DFT results

| Compound | Case | Theory | Remark | lg(k/s⁻¹) for the reaction starting from the adsorbed state, 250 °C |
|---|---|---|---|---|
| amorphous HfO2 surface with an OH density of 6.7 nm⁻² | reaction O-H* + HfCp(OMe)3 → O-Hf(C5H5)(OMe)2* + MeOH (HfCp(OMe)3 = (cyclopentadienyl)trimethoxohafnium) at a full inhibitor layer of bis(dimethylamino)dimethylsilane (bound by SiMe2(NMe2)2 + H* → SiC4H12N* + C2H7N; 1.7 per nm²), surface cell area 1.19 nm², p = 10 Pa | transition-state theory on ωB97M-V//r²SCAN+rVV10 | not checked against measurements; from a constrained structure, not a true saddle; includes a rearrangement of the surface; one patch of a glass that a learned potential made; the top may be a constrained point on the way into the layer; with estimated vibrations | 1.3 |